Calculated properties

## ScHfPd$_2$ (P4/mmm, #123)
r²SCAN results
ħω_p (intraband, unscreened): 6.17 eV
minimum principal-axis bare plasma energy ħω_p,min: 6.03 eV
lowest bulk plasmon energy: 11.62 eV
quasi-static Q$_{LSPR}$ (−ε$_1$/ε$_2$) at 633 nm: 0.95
absorptance averaged over the solar spectrum in the opaque limit: 37 %
visible transmittance T$_{vis}$ at a film thickness of 10 nm: 57 %

## SrPdZn4 (Pmma)
r²SCAN results
ħω_p (intraband, unscreened): 4.97 eV
minimum principal-axis bare plasma energy ħω_p,min: 3.44 eV
lowest bulk plasmon energy: 10.88 eV
quasi-static Q$_{LSPR}$ (−ε$_1$/ε$_2$) at 633 nm: 1.1
absorptance averaged over the solar spectrum in the opaque limit: 28 %
visible transmittance T$_{vis}$ at a film thickness of 10 nm: 37 %